Calculated properties

* Cu2O(100) with 5.6 bridging OH per nm² (a model of copper's native oxide), reaction [C4H9O3P]H* + Hf(NMe2)4 → [C4H9O3P]Hf(NMe2)3* + HNMe2 (Hf(NMe2)4 = tetrakis(dimethylamido)hafnium) at a full inhibitor layer of butylphosphonic acid (bound by BuPO3H2 + OH* → PC4H10O3* + H2O; 5.6 per nm²), less one molecule per cell,, 1.43 nm² cell, gas at 10 Pa: transition-state theory on r²SCAN+rVV10 (remark: not checked against measurements; a higher saddle may lie on the way; a surface atom is drawn up, over an unknown barrier; from a constrained structure, not a true saddle; includes a rearrangement of the surface; its electronic state is in doubt; other bonds change too; the reference layer relaxed to a lower form; the top may be a constrained point on the way into the layer; with estimated vibrations) log10 of the net rate per site in s⁻¹, ignoring competing reactions (150 °C) -27.0, log10 of the net rate per site in s⁻¹, ignoring competing reactions (250 °C) -22.9, log10 of the net rate per site in s⁻¹, ignoring competing reactions (350 °C) -20.1
* methyl-terminated amorphous SiO2 with residual OH (2.8 Si-CH3 and 1.4 OH per nm²), a model of SiOCH, C6H6 adsorbed, 1.45 nm² cell: HSE06-D3(BJ)//r²SCAN+rVV10 (remark: not checked against measurements; one patch of a glass that a learned potential made; the slab may have a lower form) molecular adsorption energy (negative if bound) -0.70 eV
* wurtzite GaN [P6_3mc], substitutional copper on the gallium site, charge +1, spin 3/2, about C3v symmetry, nucleus: Ga with 4 N at 1.93 to 1.97 Å, 3.2 Å from the atom with the most spin, mean of 9 alike: HSE06 hybrid DFT (remark: the isotropic part lacks core polarization) isotropic ⁶⁹Ga hyperfine coupling a -22.8 MHz, axial ⁶⁹Ga hyperfine coupling b (A∥ = a + 2b) 1.22 MHz
* the reaction MoF5(g) + 13/2 SiH2Cl2(g) → MoSi2(s) + 13/4 SiCl4(g) + 5/4 SiF4(g) + 13/2 H2(g): RPBE//rev-vdW-DF2 (remark: this method missed its lab check, putting depositions too far uphill) electronic reaction energy -6.20 eV, reaction free energy with each gas at 1 bar (200 °C) -7.22 eV, reaction free energy with each gas at 1 bar (300 °C) -7.39 eV, reaction free energy with each gas at 1 bar (400 °C) -7.57 eV
* short-circuited Pt(001)/PbTiO3(001)/Pt(001) capacitor with a tetragonal P4mm film, 17 cation planes thick, ending in PbO, fcc Pt strained to fit the film, single domain, with Ba in place of all the outermost cations at its top interface, polarized toward the top interface, planes counted from the interface that the polarization points away from: r²SCAN+rVV10 (remark: not checked against measurements) out-of-plane polar cation-anion offset in cation plane 13 0.34 Å, out-of-plane polar cation-anion offset in cation plane 14 0.26 Å, out-of-plane polar cation-anion offset in cation plane 15 0.35 Å, out-of-plane polar cation-anion offset in cation plane 16 0.24 Å, out-of-plane polar cation-anion offset in cation plane 17 0.50 Å
* amorphous Al2O3 with 7.2 F atoms/nm², surface Al atom (bonded to F and 3 O; 1.6 Å below the adsorbate-free surface's top heavy atom) beside intact adsorbed AlMe3, coverage 0.90 per nm²: PBEsol ΔSCF on r²SCAN+rVV10 geometries (remark: its lab check passed, but had no case like this; one small patch, and a learned potential made the glass; the surface is metastable, as it has a lower form; partly dissociated, with a bond stretched by over 18%; its calibration, in a metal, may not carry over; at best metastable, as a reacted form is lower; a bond of the surface opens) core-level Al 2p3/2 binding energy (from the vacuum level of the adsorbate-free surface, calibrated to one measured line) 80.86 eV
* stack of α-In2Se3-type Ga2Se3 (fourfold side down), α-In2Se3-type Ga2Se3 (fourfold side up) and α-In2Se3-type Ga2Se3 (fourfold side up) (bottom to top) in AbBcA BaCcB CbAaC stacking, sites lettered from the bottom, anions in capitals: DFT-LDA (remark: not checked against measurements; rough, as the gap is nearly or fully closed) spacing between the facing atomic planes of layers 1 and 2 (from the bottom) 2.970 Å, spacing between the facing atomic planes of layers 2 and 3 (from the bottom) 3.086 Å
* Ti(N(CH3)2)4 adsorbed on Si/Ti-terminated C54-TiSi2(131) (axes a < b < c): rev-vdW-DF2 (remark: some starts fell apart, so it may be short-lived) shortest bond from adsorbate Ti to surface Si 2.78 Å, shortest bond from adsorbate Ti to surface Ti 3.12 Å, shortest bond from adsorbate N to surface Ti 2.11 Å, shortest bond from adsorbate N to surface Si 1.92 Å, shortest bond from adsorbate C to surface Ti 2.48 Å, shortest bond from adsorbate H to surface Ti 2.04 Å
* tetragonal CuAu [P4/mmm], coherent twin boundary with (111) as the twin plane: r2SCAN meta-GGA (remark: rough) expansion normal to the fault 0.01 Å
* orthorhombic CuS2 [Pnnm]: RPBE + Boltzmann transport (remark: the same calculation in r2SCAN missed its lab check) phonon-limited resistivity at 295 K (along a) 23.1 μΩ cm, phonon-limited resistivity at 295 K (along b) 35.2 μΩ cm, phonon-limited resistivity at 295 K (along c) 32.1 μΩ cm, phonon-limited resistivity at 295 K (averaged over directions) 29.2 μΩ cm
* B-substituted InAs (F-43m, In-site dopant fraction 6.25%, dopant concentration 1.1×10²¹ cm⁻³), periodic array of neutral dopants, at the undoped r2SCAN+rVV10 lattice, no spin-orbit coupling: HSE06 on r²SCAN geometries (remark: not checked against measurements) shift of the valence band edge on doping (aligned at the host's cores) -0.003 eV, spectral weight kept by the valence band edge 91 %, share of the valence band edge on B 0.8 %, shift of the conduction band edge on doping (aligned at the host's cores) -0.198 eV, spectral weight kept by the conduction band edge 95 %, share of the conduction band edge on B 3.5 %
* Ru(0001) surface with a 1/4 ML p(2×2) oxygen adlayer in hcp hollow sites, N atom (bonded to 2 C and Hf, and to Ru of the surface) of intact adsorbed HfCp(NMe2)3, coverage 0.99 per nm²: r²SCAN on r²SCAN+rVV10 geometries Bader charge of N (ground state) -1.16 e, Bader charge of N (with the core hole, counting its charge) -1.16 e, adsorbate's gain of Bader electrons with the core hole (which overstates the charge transfer) 0.61
* Rh(CH2CHCH2)3* → Rh(CH2CHCH2)2(CH2CHCH)* + H* on Rh(111) precovered with 12.7 H/nm², 1.57 nm² cell: RPBE//rev-vdW-DF2 energy of the transition state less that on the clean surface, both relative to the gas 0.03 eV
* Si(100)-(2×1) surface with every surface dimer terminated by one H per atom, etch step (*Ge)(*Si)(*SiH)SiH + HCl(g) → (*Si)(*SiH)SiHCl + *GeH (HCl breaking the Si-Ge back bond; Ge in place of one of the site's Si neighbours), 1.18 nm² cell: ωB97M-V//r²SCAN+rVV10 with a CCSD(T) cluster correction (remark: not checked against measurements) adsorption energy before reaction (negative if bound) -0.18 eV, reaction energy (from the separated reactants to the product) -0.01 eV
* InGaZnO4 (amorphous), O atom (bonded to 1 In, 1 Ga and 2 Zn; 3.37 Å from the defect) at an O vacancy (charge 0; the missing O was bonded to 1 In, 1 Ga and 1 Zn; nearest metals In at 1.4 Å, Ga at 1.6 Å, Zn at 2.3 Å, Zn at 2.8 Å and Zn at 3.0 Å): r2SCAN meta-GGA (remark: not checked against measurements; a learned potential made the glass; with the core hole its sign may differ) initial-state O 1s binding-energy shift (relative to its element's mean in the defect-free film) 0.41 eV, initial-state O 1s binding-energy shift (relative to the same atom without the defect) 0.15 eV
* gaseous FeI3, name: iron triiodide: PBE0-D3(BJ)//ωB97X-D3(BJ) (remark: not checked against measurements; probably a little low, as the bonds to iodine come out too short) vertical electron affinity 3.82 eV, anion vertical detachment energy 4.15 eV
* F at the 52.2° Σ75 (3 -4 0)/(2 -11 10) asymmetric GB in bcc Mo, lowest arrangement found, 5.37 solute atoms per nm²: r²SCAN + Landauer transport (remark: this method missed its lab check on pure metals' clean boundaries; the solute changed the boundary's structure; a lower structure may exist) specific resistance added to the clean boundary's 0.28 fΩ m², specific resistance 1.22 fΩ m², mean electron reflection probability (incident from the (3 -4 0) grain) 59.4 %, mean electron reflection probability (incident from the (2 -11 10) grain) 58.7 %, Landauer conductance per area 0.4822 ×10¹⁵ S/m²
* orthorhombic NaAuIn2 [Cmcm], r2SCAN structure, axes a < c < b: r²SCAN + Boltzmann transport with a constant mean free path (remark: this method missed its lab check; the mean Hall coefficient's sign depends on the scattering that is assumed; the bands' parts of the mean Hall coefficient nearly cancel, so unequal scattering could change even its sign) ordinary weak-field Hall coefficient at 295 K (negative if electron-like) (field along a) -1.73 ×10⁻¹⁰ m³/C, ordinary weak-field Hall coefficient at 295 K (negative if electron-like) (field along b) 1.39 ×10⁻¹⁰ m³/C, ordinary weak-field Hall coefficient at 295 K (negative if electron-like) (field along c) 1.61 ×10⁻¹⁰ m³/C, ordinary weak-field Hall coefficient at 295 K (negative if electron-like) (averaged over directions) 0.423 ×10⁻¹⁰ m³/C
* the reaction TiCl* + H* → Ti* + HCl* on Si-terminated TiSi(210) (axes b < c < a): harmonic transition-state theory on r²SCAN+rVV10//rev-vdW-DF2 (remark: the same calculation in rev-vdW-DF2 missed its lab check on barriers; no saddle was found on the path) log10 of the forward rate constant in s⁻¹ (200 °C, per site at unit coverages) -13.1, log10 of the forward rate constant in s⁻¹ (300 °C, per site at unit coverages) -8.1, log10 of the forward rate constant in s⁻¹ (400 °C, per site at unit coverages) -4.6, log10 of the backward rate constant in s⁻¹ (300 °C, per site at unit coverages) 12.1
* BCl3 adsorbed on the Ni (111) facet: r²SCAN+rVV10//rev-vdW-DF2 (remark: the same calculation in rev-vdW-DF2 missed its lab check on binding energies) harmonic free energy of adsorption at 10 Pa (200 °C) -0.34 eV, harmonic free energy of adsorption at 10 Pa (300 °C) -0.10 eV, harmonic free energy of adsorption at 10 Pa (400 °C) 0.13 eV
* gas-phase silylation Rh(C2H4)2Cp + SiH4 → Rh(C2H4)2(SiH3) + CpH: ωB97X-D3(BJ) Rh-C distance (reacting bond in the first reactant) 2.20 Å, Rh-C Mayer bond order (reacting bond in the first reactant) 1.83, Hirshfeld charge on the Rh in the first reactant 0.37 e, H-Si distance (reacting bond in the second reactant) 1.48 Å, H-Si Mayer bond order (reacting bond in the second reactant) 0.96
* the reaction CH3NH2* → CH3* + NH2* on Co/Si-terminated CoSi(100): RPBE//rev-vdW-DF2 (remark: not checked against measurements) reaction energy (each species adsorbed separately) -0.29 eV
* gas-phase dissociation TaCl5(SMe2) → TaCl4(SMe2) + Cl: PBE0-D3(BJ)//ωB97X-D3(BJ) (remark: not checked against measurements) bond dissociation energy at 0 K 3.61 eV
* amorphous oxide with a metal composition of In:Ga:Zn = 2:1:1, 12 O atoms (those within 4 Å of the defect) at an O vacancy (charge 0; the missing O was bonded to 2 In and 2 Zn; nearest metals Zn at 1.6 Å, In at 1.9 Å, In at 2.2 Å, Zn at 2.4 Å and In at 3.5 Å): r2SCAN meta-GGA (remark: not checked against measurements; a learned potential made the glass) mean initial-state O 1s binding-energy shift (relative to the same atoms without the defect) 0.20 eV